Calculated properties

Calculations on cyclo[C(CH3)N(CH3)SiHN(CH3)]* on NiSi(010), mixed Ni/Si termination, indexed with b < a < c with rev-vdW-DF2 yield a d_min(C–Ni), adsorbate C to surface Ni of 2.11 Å, a d_min(C–Si), adsorbate C to surface Si of 2.38 Å, a d_min(N–Si), adsorbate N to surface Si of 1.86 Å, a d_min(Si–Ni), adsorbate Si to surface Ni of 2.26 Å, a shortest adsorbate-surface Si-Si bond length of 2.80 Å and a d_C–C of the adsorbed species of 1.51 Å.